Formula; Symmetry; Case; Theory; Remark; E_f [eV]
PdAu3In3Sn3; P3m1; neutral Pd-on-Sn antisite (6-fold site), 30-atom cell, from the pure elements; HSE06 hybrid DFT; doubtful: it includes the strain energy of another functional's geometry; 0.16